KLaCu2Sb2 (Pnnm) by LDA => E_f -0.5 eV atom⁻¹
Cu2In2TiS4 (P42/mcm) by r2SCAN => E_f -0.7 eV atom⁻¹
tetragonal Te (I4_1/amd) by PBE => E_f 0.2 eV atom⁻¹ [expt.: Te (amorphous): formation enthalpy = 2.7 kcal/mol (298 K, amorphous precipitate)]
tetragonal V3LiO4 (I4/mmm) by r2SCAN+U => E_f -2.3 eV atom⁻¹
RbF2 (I4/mmm) by r2SCAN => E_f -2.0 eV atom⁻¹
orthorhombic USc2GdO6 (Pmc2_1) by r2SCAN+U => E_f -3.7 eV atom⁻¹
huntite-type YFe3(BO3)4 (R32) by r2SCAN => E_f -2.4 eV atom⁻¹
tetragonal La2RbBr5 (I4/mcm) by r2SCAN+rVV10 => E_f -2.0 eV atom⁻¹
tetragonal Bi2AuIrLa2 (P-4m2) by r2SCAN => E_f -0.9 eV atom⁻¹
TlBiOF2 (P4/nmm) by r2SCAN => E_f -1.9 eV atom⁻¹
rhombohedral BiTlTe2 (R-3m) by rev-vdW-DF2 => E_f -0.3 eV atom⁻¹
tetragonal LiOH (P4/nmm) by HSE06 => E_f -1.6 eV atom⁻¹ [expt.: formation enthalpy = -487.23 kJ/mol (298 K)]
TbInF6 (Fm-3m) by r2SCAN => E_f -3.6 eV atom⁻¹
rhombohedral Ni2TiMgSb2 (R3m) by r2SCAN => E_f -0.6 eV atom⁻¹
orthorhombic MnBrCl (P2_12_12_1) by r2SCAN+U+rVV10 => E_f -1.4 eV atom⁻¹
tetragonal AgLiCs2Cl4 (I-42d) by r2SCAN => E_f -1.8 eV atom⁻¹